Calculated properties

Formula  Symmetry  System  Theory  Remark  Result
a free-standing (111) film of 6 cation layers cut from polar orthorhombic (Pca21) Hf0.5Zr0.5O2  -  polar axis c, Hf and Zr in alternate planes, 1×2 cell, with 2 × (OH⁻ added on the positive face and H⁺ added on the negative face), doped with 1 Si for Hf per 91 Å² cell, dopants in the outermost cation layer at the polarization's negative face  PBEsol on r2SCAN+rVV10 geometries  not checked against measurements; sensitive to the arrangement of H  Δ[E_vac(+P face) − E_vac(−P face)] on doping -0.28 eV
a-SiOₓ (x = 1.75, Si40O70 model)  -  reaction Si-O + HBr → Si-Br + H-O of one molecule with one Si-O bond, for one 1.63 Å bond between the attacked Si (bound to 3 O, 1 Si) and the leaving O (bound to 2 Si, bond angle 129°), selected for a low-energy transition state  r2SCAN on r2SCAN+rVV10 geometries  the same calculation in r2SCAN+rVV10 missed its lab check on reaction energies; the glass is a bond-switching model  product-state energy with the free molecule plus empty glass as the zero of energy (negative = more stable) 0.40 eV
orthorhombic Hf0.5Zr0.5O2 between W(001) electrodes  -  O atom (bonded to 2 Hf at 2.09 to 2.10 Å and 2 Zr at 2.16 to 2.49 Å; 2.4 Å from the defect's centre; 3.5 Å into the orthorhombic Hf0.5Zr0.5O2 from the electrode's outer plane that the polarization points towards) at an O vacancy (4.1 Å into the orthorhombic Hf0.5Zr0.5O2 from the electrode's outer plane that the polarization points towards) in a stack  LAK ΔSCF on r2SCAN geometries  atoms' shifts narrowly missed their lab check; one small model of the interface  O 1s BE shift vs. the same atom without the defect 0.05 eV
HfO2  Pca21, no. 29  hydrogen interstitial adjacent to a scandium-on-hafnium substitution, defect charge -2, C1 point symmetry  PBEsol at r2SCAN's lattice  -  mean separation of the defect's hydrogen atom from 2 neighbouring hafnium atoms 1.979 Å
amorphous InGaZnO4 (cooled at 3 K/ps)  -  In atom (neighbours O at 2.04, 2.07, 2.09, 2.11 and 2.34 Å; nearest metal Zn at 3.04 Å; 3.65 Å from the defect) at an O vacancy holding one H (charge 0; as H on metal; the missing O was bonded to 1 In and 2 Ga; nearest metals Ga at 1.8 Å, Ga at 2.2 Å, In at 2.4 Å, In at 3.2 Å and In at 3.7 Å)  LAK on r2SCAN geometries  a learned potential made the glass; it may ionize in a larger cell; this form is never the stable one in HSE06  s-projected atomic spin population (PAW sphere) 0.006 electrons; p-orbital spin population in the atom's PAW sphere 0.001 electrons; nd↑ − nd↓ in the atom's PAW sphere 0.000 electrons
gaseous Al(NH2)2  -  name: diamidoaluminium  binary-encounter-Bethe (BEB) theory on G0W0 levels//ωB97X-D3(BJ)  not checked against measurements  total electron impact ionisation cross-section at 50 eV 8.87 Å²; total electron impact ionisation cross-section at 70 eV 9.12 Å²; total electron impact ionisation cross-section at 100 eV 8.69 Å²; total electron impact ionisation cross-section at 200 eV 6.72 Å²; total electron impact ionisation cross-section at 500 eV 3.88 Å²; total electron impact ionisation cross-section at 1000 eV 2.33 Å²
amorphous multicomponent oxide with In, Ga and Zn cations in a mole ratio of 1:3:6  -  In atom (bonded to 6 O at 2.12 to 2.24 Å), defect-free quenched configuration #5  r2SCAN with semicore states  such values missed their lab check, which had only other elements; a learned potential made the glass  quadrupole coupling constant C_Q of ¹¹⁵In -92 MHz
Si  -  vanadium interstitial adjacent to gold at a substitutional site, charge +2, spin 1, about C2v symmetry, nucleus: Si with 4 Si at 2.35 to 2.42 Å and 1 V at 2.77 Å, 2.77 Å from the atom with the most spin, mean of 4 alike  PBEsol on HSE06 geometries  -  integrated spin magnetization in the atom's Voronoi volume 0.055 electrons
low-cristobalite SiO2(101) carrying 4.9 single (Q³) SiOH groups per 100 Å²  -  reaction O-La(C5H5)2* + H2O → O-La(C5H5)(OH)* + CpH (co-reactant's ligand exchange; following O-H* + LaCp3 → O-La(C5H5)2* + CpH; the grafted La is bonded to two O and two OH of the surface), calculated in a cell of 1.63 square nanometers  HSE06-D3(BJ)//r2SCAN+rVV10  not checked against measurements  adsorption energy prior to reaction (negative values indicate binding) -0.80 eV; reaction energy from separated reactants to separated products 0.31 eV; ΔE (separated reactants → adsorbed products, before desorption) -0.15 eV; desorption energy of the gaseous byproduct 0.46 eV
Ti segregated at the fcc Al Σ5 (310)[001] symmetric tilt GB  -  Al-site substitution, solute areal density 3.96 nm⁻²  r²SCAN  -  segregation-induced normal expansion of the grain boundary, relative to the undecorated boundary 0.09 Å
gaseous Zr(MeCp)2(OMe)  -  name: methoxobis(methylcyclopentadienyl)zirconium  G0W0@ωB97X-D3(BJ)//ωB97X-D3(BJ)  not checked against measurements  EB of occupied level 19 (numbered from the HOMO, degenerate levels grouped) 21.2 eV; EB of occupied level 20 (numbered from the HOMO, degenerate levels grouped) 21.2 eV; EB of occupied level 21 (numbered from the HOMO, degenerate levels grouped) 22.2 eV; EB of occupied level 22 (numbered from the HOMO, degenerate levels grouped) 23.7 eV; EB of occupied level 23 (numbered from the HOMO, degenerate levels grouped) 26.6 eV; EB of occupied level 24 (numbered from the HOMO, degenerate levels grouped) 29.1 eV
elementary step N2H4* → 2 NH2* over Ru(10-15) in the presence of 1.8 coadsorbed acac ligands per nm²  -  1.69 nm² cell, acac: acetylacetonate  harmonic transition-state theory on r2SCAN+rVV10//rev-vdW-DF2  the same calculation in rev-vdW-DF2 missed its lab check on clean surfaces' barriers; any barrier to entering the layer is left out  log10 of the unblocked reaction probability per gas-surface encounter at 300 °C (no blocking by the layer) 0.0